DFT results

Q: What does r²SCAN+rVV10 give for Gd-substituted polar orthorhombic ZrO₂ with Gd on 6.25% of cation sites and 1.56% of the O sites vacant to compensate it (clamped to the polar phase's (001) plane at +1% biaxial strain, in its own lowest orientation, one quasi-random Zr30Gd2O63 cell)?
A: The mean Bader charge on Gd atoms is 2.22 e, the mean Bader charge on Zr atoms is 2.69 e and the mean Bader charge on O atoms is -1.35 e.

Q: What does r²SCAN+rVV10 give for antipolar o-Hf₀.₅Zr₀.₅O₂ (Pbca) with 6.25% Gd cation substitution compensated by 1.56% vacancies on the O sublattice (clamped to the polar phase's (001) plane at -1% biaxial strain, in its own lowest orientation, one quasi-random Hf15Zr15Gd2O63 cell)?
A: The mean Bader charge on Gd atoms is 2.19 e, the mean Bader charge on Hf atoms is 2.73 e, the mean Bader charge on Zr atoms is 2.68 e and the mean Bader charge on O atoms is -1.36 e.